WC predicts that TaNbCN (P-6m2) has a formation energy of -0.81 eV per atom.
optB86b-vdW gives Al<sub>5</sub>As<sub>5</sub>GaP (P3m1) (remark: doubtful: it includes the strain energy of another functional's geometry) a formation energy of -0.47 eV per atom.
RPA@r2SCAN gives Li<sub>3</sub>Zn (I4/mmm) (remark: doubtful: it includes the strain energy of another functional's geometry) a formation energy of -0.07 eV per atom.
BEEF-vdW gives NbSe<sub>6</sub>SnZr (R3) a formation energy of -0.78 eV per atom.
DFT-PBEsol predicts that Sc4Zr2In2ON (I4/mmm) has a formation energy of -1.32 eV per atom.
SevenNet-l3i5 (machine-learned potential) predicts that Ba<sub>2</sub>FO<sub>3</sub>Sc (P4/nmm) has a formation energy of -3.26 eV per atom.
DFT (LDA) predicts that As<sub>2</sub>CuIn<sub>3</sub>Se<sub>2</sub> (P-4m2) has a formation energy of -0.30 eV per atom.
DFT-r2SCAN predicts that fluorite-type Al2Cu (Fm-3m) has a formation energy of -0.21 eV per atom. When Al2Cu (θ, I4/mcm) is measured, the formation enthalpy is -40.2 kJ/mol.
DFT-r2SCAN predicts that Al<sub>4</sub>As<sub>2</sub>GeSe (I-42m) has a formation energy of -0.53 eV per atom.
DFT-PBEsol predicts that F<sub>6</sub>InK<sub>2</sub>Na (Fm-3m) has a formation energy of -2.74 eV per atom.
DFT-PBEsol predicts that Bi<sub>2</sub>ErLi<sub>3</sub> (P-3m1) has a formation energy of -0.71 eV per atom.
DFT-HSE06 gives AlFe<sub>2</sub>Mn<sub>4</sub>Pb (I4/mmm) (remark: doubtful) a formation energy of 0.07 eV per atom.